Crystal; Method; Remark; φ_Bp [eV]
largely disordered CaIr gate on amorphous Al2O3, with 2 interfacial O atoms per nm²; r2SCAN with HSE06 band edges; "a learned potential made the glass; doubtful"; 5.153
La3Pt gate on amorphous SiO2; r2SCAN with HSE06 band edges; "a learned potential made the glass; doubtful"; 6.207
Os3Ta gate on amorphous ZrO2; r2SCAN with HSE06 band edges; "a learned potential made the glass; doubtful"; 3.643
largely disordered LuRe on amorphous HfO2 with 4.5 O/nm² between them; r2SCAN with HSE06 band edges; "a learned potential made the glass; doubtful"; 4.53
Re3Pd gate on amorphous HfO2; r2SCAN with HSE06 band edges; "a learned potential made the glass; doubtful"; 3.541
largely disordered BaTi on amorphous Al2O3 with 2 O/nm² between them; r2SCAN with HSE06 band edges; "a learned potential made the glass; doubtful"; 5.181